Calculated properties

transition-state theory on rev-vdW-DF2//r2SCAN+rVV10 predicts that the reaction MoO2Cl2 → MoO2Cl* + Cl* at a full inhibitor layer of aniline (bound by aniline → C6H6N* + ½ H2; 3.3 per nm²), less one molecule per cell, on bare ruthenium(10-10) (0.92 nm² supercell, gas pressure 10 Pa) (remark: not checked against measurements; from a constrained structure, not a true saddle; its electronic state is in doubt; r2SCAN+rVV10's magnetism here may be an artefact; with estimated vibrations) has a kB T² d ln k/dT for the reaction from the adsorbed state at 400 °C of 0.53 eV, a log10(k/s⁻¹) from the adsorbed state at 400 °C of 9.2, a log10(k_rev/s⁻¹) at 400 °C of 12.5 and a log10 of the forward rate per site in s⁻¹ at 400 °C, ignoring the reverse reaction of 4.2. r2SCAN+rVV10 gives H2 adsorbed on β-Si3N4(0001) with 6.0 OH and 6.0 NH per nm², carrying the product of O-H* + Mo(NMe2)4 → O-Mo(NMe2)3* + HNMe2 (simulation cell cross-section 1.50 nm²) (remark: a bond of the adsorbed molecule is much longer than in the gas; the precursor's own reaction is doubtful; the slab has a lower form) a closest approach of the molecule's H to any surface Mo atom of 1.74 angstrom, a largest relative increase in intramolecular H–H bond length on adsorption of 25 % and a q_Bader of the adsorbed molecule of -0.17 e. r2SCAN+rVV10 gives the reaction C4H12NOSi* + H2 → C4H13NOSi + H* at a full inhibitor layer of bis(dimethylamino)dimethylsilane (bound by SiMe2(NMe2)2 + H* → SiC4H12N* + C2H7N; 2.8 per nm²) on OH-covered wurtzite CoO(0001) (5.7 bridging OH/nm²) as a model for the native oxide on Co (simulation cell cross-section 1.40 nm²) a dTS(H–O) of the bond formed in the reaction of 1.26 angstrom, a dTS(H–Co) of the bond formed in the reaction of 1.66 angstrom, a transition-state distance of the cleaved H-H bond of 1.01 angstrom, a shorter of the two scissile oxygen–cobalt bond distances at the transition state of 2.02 angstrom, a longer of the two scissile O–Co bond lengths in the TS geometry of 2.94 angstrom and a lower bound on the imaginary frequency of the transition state of 695 cm^-1. r2SCAN+rVV10 predicts that MoCl5 adsorbed on a full inhibitor layer of (dimethylamino)trimethylsilane (bound by SiMe3(NMe2) + H* → SiC3H9* + C2H7N; 2.5 per nm²) on α-cristobalite SiO2(101) slab terminated by single silanols at a coverage of 4.9 nm⁻² (simulation cell cross-section 1.63 nm²) (remark: not checked against measurements) has a ΔE_ads for the molecularly adsorbed state (negative = stable) of -0.48 eV.